crystal & space group & case & functional & result \\
\hline
tetragonal B$_3$As$_2$P & No. 119 & temperature: 300 & r2SCAN meta-GGA & lattice contribution to the c-axis thermal conductivity at 300 K from Boltzmann transport theory at the r2SCAN level 209.64 W/m·K \\
rhombohedral AlCuTe$_2$ & No. 160 & - & r²SCAN+rVV10 & net magnetization 0.0 μ_B/atom \\
Zr2Nb6MoPb & P4/mmm & - & r2SCAN meta-GGA & logarithmic average phonon frequency ω$_{log}$ in r2SCAN 12.5 meV; clean-limit London penetration depth (r2SCAN) 57 nm; clean-limit coherence length (r2SCAN) 32 nm; r2SCAN superconducting gap anisotropy on the Fermi surface 48 %; r2SCAN product λ⟨ω²⟩ of EPC constant and mean square phonon frequency 278 meV²; depairing critical current density in the clean limit 95 MA/cm² \\
orthorhombic SnRuMn & No. 63 & - & Meep, on r²SCAN & contrast of the reticle's dense line/space pattern 94.5 %; reticle-induced offset in best focus between two pitches 6.6 nm \\
Sn2OIF & Cccm & temperature: 400 & PET-MAD, by heating in classical dynamics & T$_s$ (first symmetry-changing transition of the MD-averaged structure, universal ML potential) 112 K \\
hexagonal ThAsH & No. 194 & - & HSE06 hybrid DFT & calculated smallest valence-to-conduction band separation at the same k-point 1.15 eV \\
cubic Ru$_2$NbTi & No. 225 & (221) surface & r2SCAN meta-GGA & specific surface energy 2.5 J m⁻² \\
cubic Ag$_3$Ge$_2$Si$_3$P$_6$ & No. 217 & - & r2SCAN meta-GGA & shear modulus μ 44 GPa; Young's modulus 112 GPa \\
layered RhLiO$_2$ & - & - & HSE06 with spin-orbit coupling where it matters, averaged at 300 K, over all directions & avg. m$_h$* at the HSE06 level 3.05 mₑ \\
hexagonal MgAgLuTe$_3$ & No. 186 & temperature: 300 & Boltzmann equation in r²SCAN & Tr(κ$_L$)/3 at 300 K from DFT (r2SCAN) and the Boltzmann transport equation 1.00 W/m·K; minimum over directions of the lattice thermal conductivity κ$_l$ at 300 K from r2SCAN Boltzmann transport 0.69 W/m·K; lattice thermal conductivity anisotropy ratio κ$_{max}$/κ$_{min}$ at 300 K (BTE, r2SCAN) 1.67; mean relative spectral width of the phonon modes at 300 K from Boltzmann transport theory at the r²SCAN level 7.66 %; coherence fraction κ$_C$/(κ$_P$ + κ$_C$) at 300 K from r2SCAN BTE calculations 11.99 % \\
rhombohedral ordered Hf$_{0.5}$Ti$_{0.5}$SnO$_3$ & No. 160 & - & HSE06 hybrid DFT & calculated smallest valence-to-conduction band separation at the same k-point 3.25 eV \\
monoclinic IrP$_2$ & No. 14 & wavelength: 630, thickness: 600, diameter: 10, bias: 0.5, gap: HSE06, bands: semilocal & HSE06, with r²SCAN's spin-orbit correction & calculated photodiode E$_g$ 1.16 eV \\